{"compound": "Co4Ge2LaSc3Si2", "space_group": "No. 107", "system": "-2% isotropic strain within the (001) plane", "method": "GGA-PBEsol", "electronic DOS in a window of about ±0.4 eV centered on the Fermi energy [states/eV per atom]": 0.737, "total energy per atom referenced to zero strain [meV per atom]": 3.188, "average in-plane normal stress (+ tensile, − compressive) [GPa]": -1.811}
{"compound": "CoHfInTi", "space_group": "No. 99", "system": "uniaxially strained by -2% along [110]", "method": "SOGGA", "magnetization M [μB/atom]": 0.21}
{"compound": "Al3CuRh4", "space_group": "No. 47", "method": "r²SCAN", "longest Rh–X distance (X = first-shell neighbor) [Å]": 2.996}
{"compound": "MnPdPtNi", "space_group": "Pmmm", "method": "AM05", "formation energy from the elements [eV atom⁻¹]": -0.20}